First-principles data

| Crystal | Space group | Case | Method | Work function Φ [eV] |
|---|---|---|---|---|
| FeIr3 (1 1 2) | I4/mmm | - | r2SCAN meta-GGA | 5.23 |
| LaSnO | P4/nmm | (201) surface | GGA-PBEsol | 3.09 |
| HfVW (1 0 3) | Imma | - | r2SCAN meta-GGA | 3.85 |
| Tm5MgIn3 (11-22) | P63/mcm | - | r2SCAN meta-GGA | 3.65 |
| Ti2NiSi2 (3 1 -1) | C2/m | no spin | r2SCAN meta-GGA | 4.39 |
| K3Au5In (0 1 1) | Imma | - | r2SCAN meta-GGA | 3.06 |
| KMo3Se3 | P63/m | (31-40) surface | r2SCAN meta-GGA | 3.35 |
| Hf2TlC | P63/mmc | (10-10) surface | r2SCAN meta-GGA | 3.81 |
| Sr3LaMn2O8 (1 1 0) | Amm2 | - | r2SCAN meta-GGA | 2.86 |
| VAl5 (21-30) | P6322 | - | r2SCAN meta-GGA | 4.15 |
| W3Cr (1 1 0) | Fm-3m | - | r2SCAN meta-GGA | 4.91 |
| Ta3Al (1 1 0) | Cmcm | - | r2SCAN meta-GGA | 4.16 |
| MgTi2N3 (2 0 3) | Pnma | - | r2SCAN meta-GGA | 2.99 |
| HfAsSe | Immm | (011) surface | r2SCAN+rVV10 | 5.06 |
| GdMnAl4 (1 0 1) | Pmma | - | r2SCAN meta-GGA | 3.71 |
| Sr8Fe3N8 (0 1 0) | C2/m | - | r2SCAN meta-GGA | 2.57 |
| TlSn2Se3 (0 1 0) | Immm | - | RPBE | 4.48 |
| Hf4Ru5In (11-20) | R-3m | - | r2SCAN meta-GGA | 4.40 |
| SrAl2Ge2 | P-3m1 | (10-11) surface | r2SCAN meta-GGA | 3.38 |
| Zr6N (10-19) | P-3m1 | - | r2SCAN meta-GGA | 3.35 |
| TiVIr2 (2 2 1) | Cmcm | - | r2SCAN meta-GGA | 4.60 |
| PuNi3-type YIr3 (11-26) | - | - | r2SCAN meta-GGA | 4.35 |
| LiIr4Al3 | I4/mmm | (114) surface | r2SCAN meta-GGA | 4.79 |
| Cu6Ge (11-20) | R-3m | - | r2SCAN meta-GGA | 4.86 |
| Pd2SnTe | P-6m2 | (11-22) surface | r2SCAN+rVV10 | 4.63 |
| YCo3B2 | P6/mmm | (20-21) surface, no spin | RPBE | 3.60 |
| NbZnAl2 (1 1 1) | P4/mmm | - | r2SCAN+rVV10 | 4.64 |
| Pd4Cu3Sb (2 2 1) | Pmma | - | r2SCAN+rVV10 | 4.88 |
| Fe3Ir2 (3 1 -1) | C2/m | - | r2SCAN meta-GGA | 4.89 |
| YHf2N3 (10-13) | P-3m1 | - | r2SCAN meta-GGA | 2.46 |
| L12 Ni3Ge (1 1 0) | - | - | r2SCAN meta-GGA | 4.69 |
| YC | Fm-3m | (100) surface | r2SCAN meta-GGA | 3.76 |